DFT results

Calculations on the (510) surface plane of Ni$_{4}$AlGe$_{3}$ (nickel aluminum germanide) [Cm, No. 8] (no spin) with r2SCAN yield an E$_{surf}$ of 1.5 J/m^2. With r²SCAN+rVV10, we obtain for HgCTe [Cmcm, No. 63] (no spin) a ρ of 7.76 g/cm^3, a cohesive energy per atom of 2.53 eV atom⁻¹ and an electronic density of states at the Fermi level N(E$_{F}$) of 0.524 per eV per atom. Calculations on TiN (titanium nitride) with PBEsol yield a weighted surface energy of the Wulff shape of 1.53 J/m^2, an ECS flatness of 1, a crystal elongation from the Wulff construction of 1 and a nanoparticle formation energy (size 5 nm) of -1.788 eV atom⁻¹. Calculations on a (20$\bar{1}$)-oriented RhGa$_{15}$Ge$_{4}$Sb$_{8}$Te$_{4}$ surface [Cm, No. 8] with r2SCAN yield an E$_{surf}$ of 0.6 J/m^2. Calculations on a (321)-oriented α-protactinium surface with r2SCAN yield a workfunction of 3.3 eV. With the Bethe-Salpeter equation (on r²SCAN's bands), we obtain for CdNi$_{7}$C$_{32}$O$_{32}$ [R3, No. 146] (gap: G0W0) a Bethe-Salpeter binding energy E$_{b}$ of the first singlet exciton of 1.881 eV, an energy separation from S$_{1}$ to the first bright excitonic state of 736 meV, a splitting between the lowest singlet and the first non-dark singlet of 0.000 meV, a total oscillator strength of the first bright excitonic transition of 0.33 per nm³, a polarization-maximized oscillator strength of the lowest bright excitonic transition of 0.5 per nm³ and an energy of the lowest singlet exciton relative to the lowest triplet of 901.1 meV. With HSE06, we obtain for La$_{2}$NbO$_{5}$ (lanthanum niobium oxide) [C2/m, No. 12] a calculated bandgap of 1.7 eV. Calculations on the (001) surface of BiSb3S6 [Pmc21] with r²SCAN+rVV10 (remark: from the mean of two unlike faces) yield a depth of the conduction band minimum below the vacuum level in semilocal DFT of 4.22 eV and an E$_{vac}$ − E$_{VBM}$ (semilocal DFT) of 5.63 eV. Calculations on a (20$\bar{1}$)-oriented intermetallic La$_{6}$Ir$_{3}$Zn surface [P2$_{1}$/m, No. 11] with r2SCAN yield an adsorption energy of intact H$_{2}$ (r²SCAN) of -0.09 eV. Calculations on Nb4N5 [I4/m] with r²SCAN+rVV10 yield a shear modulus μ of 175 GPa and a Young's modulus of 438 GPa. With r2SCAN, we obtain for the (11-21) surface of Mg2In [P-62m] an E$_{surf}$ of 0.6 J/m^2. Calculations on a (130)-oriented La$_{4}$N$_{3}$F surface [Cmmm, No. 65] with r2SCAN yield an E$_{surf}$ of 0.9 J/m^2. With r²SCAN+rVV10, we obtain for InGa$_{2}$Te$_{3}$ (indium gallium telluride) [C2/m, No. 12] a V/N of 32 Å³/atom. With r²SCAN+rVV10, we obtain for intermetallic CaTb$_{2}$Zn$_{3}$ [P4/mmm, No. 123] a ρ of 6.73 g/cm^3, an energy above the lowest-energy combination of other phases of 12 meV/atom and an electronic density of states at the Fermi level N(E$_{F}$) of 0.82 per eV per atom. With the study of doping limits (r²SCAN, against HSE06's band edges), we obtain for CaCu$_{2}$O$_{4}$ (calcium copper oxide) [I4$_{1}$/a, No. 88] an n-type dopability limit below the conduction-band minimum (CBM) of -1.55 eV, a p-type pinning energy relative to the VBM of 0.57 eV and a lesser of the p-type doping limit above E$_{V}$ and the n-type doping limit below E$_{C}$ of -1.55 eV. Calculations on MgPt$_{2}$Ge (magnesium platinum germanide) [P6$_{3}$/mmc, No. 194] with r2SCAN yield a ρ of 12.17 g/cm^3, an energy above the lowest-energy combination of other phases of 60 meV/atom, a cohesive energy per atom of 4.88 eV atom⁻¹ and an electronic density of states at the Fermi level N(E$_{F}$) of 0.38 per eV per atom.